Computed values

At the GGA-PBEsol level, LiNaAlGaS4 in I-4, No. 82 shows an effective mass of electrons of 0.35 m₀. At the r²SCAN+D4 level, Mg2CdI6 in C2/m, No. 12 (remark: doubtful) shows a mh* (harmonic average over directions) of 0.773 m₀. At the r²SCAN level, Mo2Cr3Fe in R-3m, No. 166 (pressure: 12 GPa) shows a density of states within about 0.2 eV of the Fermi energy of 1.290 states/eV per atom. According to GGA-PBEsol, K4STe in R-3m, No. 166 has an ε(0) of 6.5. At the rev-vdW-DF2 level, NbS2 in C2/m, No. 12 shows a cell volume per atom of 18.9 Å3/atom. According to SevenNet-0 (machine-learned potential), NaPbIrH6 in F-43m has a C11 of 58.85 GPa, a C12 of 32.50 GPa and a C44 of -0.45 GPa. At the GGA-PBEsol level, LuBrI2 in P21/m, No. 11 shows a cell volume per atom of 36.8 Å3/atom. According to r²SCAN, Sr2MnO3 in Immm, No. 71 has a density of states within about 0.2 eV of the Fermi energy of 0.105 states/eV per atom, a spin polarization ratio near the Fermi energy of 5.20 % and a largest local spin magnetic moment μ_spin of 3.217 Bohr magnetons. According to SevenNet-l3i5 (machine-learned potential), Pb5S3Se2 in R-3m, No. 166 (-1.5% strain applied along the [0001] axis) has a strain-induced change in total energy of 0.797 meV/atom and a σ_uniaxial (tensile > 0) of -0.593 GPa. According to HSE, KTiF5 in Immm, No. 71 has a calculated bandgap energy of 6.36 eV. At the WC level, La6Al2CO in Fm-3m, No. 225 shows a calculated bandgap energy of 0.00 eV. According to TASK, B2AsBi in P-4m2, No. 115 (keeping the B2AsSb lattice) has a calculated bandgap energy of 0.61 eV. According to r²SCAN, GaB2P2Sb in P3m1, No. 156 (pressure: 5 GPa) has a lowest zone-center optical phonon frequency (negative if imaginary) of 88.14 cm^-1. According to LDA, CaAg2SiS4 in I222 (remark: doubtful: the gap is so narrow that the bands may be inverted) has an effective mass of electrons of 0.28 m₀. At the r²SCAN+D3(BJ) level, SbBr3 in P-1, No. 2 (pressure: 2 GPa) shows a lowest zone-center optical phonon frequency (negative if imaginary) of 45.29 cm^-1. At the r²SCAN level, Cs6OSe2 in P-3m1, No. 164 (keeping the Cs6OPo2 lattice) shows an orientationally averaged electronic relative permittivity εr,∞ of 3.721 and a mean long-wavelength refractive index of 1.929. According to BEEF-vdW, Rh3Ga2Al in P4/mmm, No. 123 has a density of states within about 0.2 eV of the Fermi energy of 0.418 states/eV per atom. At the r²SCAN level, CaSn2Te3 in Immm, No. 71 (remark: doubtful) shows an effective mass of electrons of 0.13 m₀. According to SG4, Cs2KLaI6 in Fm-3m, No. 225 has a frequency of the highest optical mode at Γ in the computed cell of 144.6 cm^-1. At the HISS+SOC level, W4S5Se3 in P3m1 (at 1 GPa) shows a calculated bandgap energy of 0.74 eV. At the PET-OMAD-S (machine-learned potential) level, SrCaAl2Si2O8F2 in C2, No. 5 (biaxially strained by -0.75% in the (010) plane) shows a strain-induced change in total energy of 1.006 meV/atom and a mean biaxial stress (tension positive) of -1.959 GPa. At the GGA-PBEsol level, LaY2Cu in P4mm, No. 99 shows a lowest zone-center optical phonon frequency (negative if imaginary) of 70.85 cm^-1. At the OFR2 level, CuAl5 in P-3m1, No. 164 shows a cell volume per atom of 15.0 Å3/atom. At the r²SCAN level, Rb2CaThO4 in P2/m, No. 10 (biaxially strained by +3.6% in the (010) plane) shows a calculated minimum direct band gap of 3.543 eV.